{"compound": "Q³ α-cristobalite SiO2(101) surface (4.9 SiOH nm⁻²)", "system": "band of the Mo-O stretch of O bonded to Mo (the higher in wavenumber of 2 such; one mode per cell) at the reacting site after the step O-SiMe3* + MoO2Cl2 → O-MoO2Cl* + SiMe3Cl (earlier: SiMe3(NMe2) binds at O-H and loses NMe2 as HNMe2), cell area 1.6 nm²", "method": "DFT-PBEsol", "remark": "not checked against measurements; the product may have lower forms; rough, from few k-points", "in-plane IR intensity per cell (x + y) [km/mol]": 30}
{"compound": "amorphous InGaZnO4 surface carrying 6.9 × 10¹⁴ OH/cm²", "system": "band of the O-H stretch of OH bonded to two Zn (one mode per cell) at the reacting site before the step O-H* + SiH3(NiPr2) → O-SiH3* + HNiPr2, cell area 1.2 nm²", "method": "r²SCAN+rVV10", "remark": "not checked against measurements; one small patch, and a learned potential made the glass", "infrared band strength per cell for out-of-plane polarisation [km/mol]": 14}
{"compound": "amorphous HfO2 with 6.7 OH per nm²", "system": "band of the bend of OH bonded to two Hf (mixed with the antisymmetric Hf-O stretch of OH bonded to two Hf; the 3rd highest in wavenumber of 4 such; one mode per cell) at the reacting site after the step O-H* + HfCl4 → O-HfCl3* + HCl, 1.2 nm² cell", "method": "DFT-PBEsol", "remark": "not checked against measurements; one small patch, and a learned potential made the glass; the product may have lower forms", "infrared band strength per cell for out-of-plane polarisation [km/mol]": 9.6}
{"compound": "clean Si(001)-2×1", "system": "band of the Si-H stretch of SiH bonded to three Si (one mode per cell) at the reacting site after the step SiH3Cl(g) → SiH2Cl* + H* (at the two atoms of one dimer (bare Si and bare Si)), 2.4 nm² cell", "method": "r²SCAN+rVV10", "remark": "not checked against measurements; the product may have lower forms", "infrared band strength per cell for out-of-plane polarisation [km/mol]": 9.3}
{"compound": "clean Ru(0001)", "system": "band of the C-H stretch of CH3 bonded to N (the 4th highest in wavenumber of 5 such; 2 modes per cell) at the reacting site after the step Hf(NMe2)4 → Hf(NMe2)3* + NMe2*, cell area 1.0 nm²", "method": "r²SCAN+rVV10", "remark": "not checked against measurements; the product may have lower forms", "infrared band strength per cell for out-of-plane polarisation [km/mol]": 0.2}
{"compound": "bare Mo(110)", "system": "band of the Al-C stretch of CH3 bonded to Al and Mo (mixed with the Mo-C stretch of CH3 bonded to Al and Mo; one mode per cell) at the reacting site after the step AlHMe2 → AlMe2* + H*, 1.1 nm² cell", "method": "rev-vdW-DF2", "remark": "not checked against measurements; the product may have lower forms", "infrared band strength per cell for out-of-plane polarisation [km/mol]": 2.7}
{"compound": "β-Si3N4(0001) with surface densities of 6.0 nm⁻² for NH2 and 6.0 nm⁻² for NH", "system": "band of the scissor of NH2 bonded to Hf and Si (3 modes per cell) at the reacting site after the step N-H* + HfI4 → N-HfI3* + HI, cell area 1.5 nm²", "method": "r²SCAN+rVV10", "remark": "not checked against measurements; the product may have lower forms", "infrared band strength per cell for out-of-plane polarisation [km/mol]": 6.6}
{"compound": "clean Rh(111)", "system": "band of the Hf-Cl stretch of Cl bonded to Hf (one mode per cell) at the reacting site after the step HfCl4 → HfCl3* + Cl*, cell area 1.0 nm²", "method": "rev-vdW-DF2", "remark": "not checked against measurements; the product may have lower forms", "infrared band strength per cell for out-of-plane polarisation [km/mol]": 19}